Simulation summary

Task: estimate the linear response in r2SCAN result for Sc6GeSe5 (C2/m, monoclinic).
Answer: λ 0.37

Q: What does linear response in r2SCAN give for BaRh6Si4 (P-6m2, hexagonal)?
A: The λ is 0.24.

Q: What does linear response in r2SCAN give for La4CoBi2 (I4/mmm, tetragonal)?
A: The λ is 0.64.

Task: estimate the linear response in PBEsol result for ordered Zr4.5Ti0.5In (P4/mmm, tetragonal).
Answer: λ 0.70

Q: What does linear response in r2SCAN give for Ti5Ge3 (P63/mcm)?
A: The λ is 0.26.

Task: estimate the linear response in r2SCAN result for BaIn5 (P6/mmm, hexagonal).
Answer: λ 1.12

Q: What does linear response in r2SCAN give for Mo3B2 (P4/mbm, tetragonal)?
A: The λ is 0.666.

Q: What does linear response in r2SCAN give for hexagonal ZrP (P6_3/mmc, hexagonal)?
A: The λ is 0.25.

Task: estimate the linear response in r2SCAN result for Hf3CSb (Cmcm, orthorhombic).
Answer: λ 0.38

Q: What does linear response in r2SCAN give for Nb3GaN (Cmcm, orthorhombic)?
A: The λ is 0.58.

Task: estimate the linear response in r2SCAN result for Nb4C3 (C2/m, monoclinic) (spin-orbit: if heavy).
Answer: λ 0.44

Task: estimate the linear response in r2SCAN result for Zr3AlC4 (Pm-3m).
Answer: λ 0.54

Task: estimate the linear response in r2SCAN result for Sc3TiN4 (R-3m) (spin-orbit: if heavy).
Answer: λ 0.366

Q: What does linear response in r2SCAN give for A15 Mo3Si (Pm-3n)?
A: The λ is 0.43.

Q: What does linear response in PBEsol give for In3S4 (Fd-3m)?
A: The λ is 1.20.

Task: estimate the linear response in r2SCAN result for Sc4Pd3Cu (P4/mmm).
Answer: λ 0.38

Task: estimate the linear response in r2SCAN result for Y3Se2S2 (C2/m).
Answer: λ 0.26

Q: What does linear response in r2SCAN give for Ti4WC5 (I4/m, tetragonal)?
A: The λ is 0.54.

Task: estimate the linear response in PBEsol result for Ti2CH (R-3m, rhombohedral).
Answer: λ 0.51

Task: estimate the linear response in r2SCAN result for La2PSe (R-3m).
Answer: λ 0.25

Q: What does linear response in r2SCAN give for Ti3GeO (Cmcm, orthorhombic) (spin-orbit: if heavy)?
A: The λ is 0.45.

Q: What does linear response in r2SCAN give for Ti3GaO (Cmcm, orthorhombic) (spin-orbit: if heavy)?
A: The λ is 0.55.

Task: estimate the linear response in r2SCAN result for Zr2Sb (I4/mmm, tetragonal).
Answer: λ 0.40

Task: estimate the linear response in r2SCAN result for Zr4Ta2C5 (C2/m).
Answer: λ 0.33